ZnCl2 [I-42d] by r²SCAN and r²SCAN+rVV10 → ordinary refractive index 1.720, nc 1.753; vs expt.: refractive index 1.687 (α, at 589 nm, in the basal plane), refractive index 1.713 (α, at 589 nm, along c)
SnAu2BaSe3S [P1] by DFT-r2SCAN → refractive index with the optical electric field at polar angle 51° from the z-axis and azimuthal angle 137° from the x-axis 2.468, refractive index with the optical electric field at polar angle 82° from the z-axis and azimuthal angle −126° from the x-axis 2.653, refractive index with the optical electric field at polar angle 40° from the z-axis and azimuthal angle −27° from the x-axis 2.875
BaBe(PO4)F [Cc] by DFT-r2SCAN → refractive index with the optical electric field at polar angle 2° from the z-axis and azimuthal angle 180° from the x-axis 1.644, n (E ∥ b) 1.645, refractive index with the optical electric field at polar angle 88° from the z-axis and azimuthal angle 0° from the x-axis 1.647; vs expt.: BaBe(PO4)F (babefphite, I41/amd): refractive index 1.629 (at 589 nm, in the basal plane)
aluminium niobate [Pnc2] by DFT-r2SCAN → refractive index na (E ∥ a) 2.131, n (E ∥ b) 2.247, nc 2.107
CdLi2SiS4 [Pmn2_1] by DFT-r2SCAN → refractive index na (E ∥ a) 2.142, n (E ∥ b) 2.008, nc 2.101
yttrium carbonate fluoride [P-62m] by DFT-r2SCAN → ordinary refractive index 1.714, nc 1.825
calcium silicon nitride [I-42d] by DFT-r2SCAN → ordinary refractive index 2.165, nc 2.134
langasite-type Ba3Zn3TeO14P2 by DFT-r2SCAN → ordinary refractive index 1.767, nc 1.784
CuNa2KO2 [I4mm] by DFT-r2SCAN → ordinary refractive index 1.769, nc 1.787
YScO4 [Cm] by DFT-r2SCAN → n (E ∥ b) 1.986, refractive index with the optical electric field at polar angle 23° from the z-axis and azimuthal angle 0° from the x-axis 1.995, refractive index with the optical electric field at polar angle 67° from the z-axis and azimuthal angle 180° from the x-axis 2.157
CdSrK2Sb2 [Pmc2_1] by DFT-r2SCAN → refractive index na (E ∥ a) 3.066, n (E ∥ b) 2.698, nc 3.029
Zn2TeSe [P3m1] by DFT-r2SCAN → ordinary refractive index 2.648, nc 2.681
Zn3In2O6 [R3m] by DFT-r2SCAN → ordinary refractive index 2.117, nc 2.099
Zn2CdSe3 [Cc] by DFT-r2SCAN → refractive index with the optical electric field at polar angle 33° from the z-axis and azimuthal angle 180° from the x-axis 2.534, n (E ∥ b) 2.547, refractive index with the optical electric field at polar angle 57° from the z-axis and azimuthal angle 0° from the x-axis 2.548
Al2Zn3S6 [R3] by DFT-r2SCAN → ordinary refractive index 2.211, nc 2.230
rubidium pentasulfide [P2_12_12_1] by r²SCAN and r²SCAN+rVV10 → refractive index na (E ∥ a) 2.067, n (E ∥ b) 1.928, nc 1.954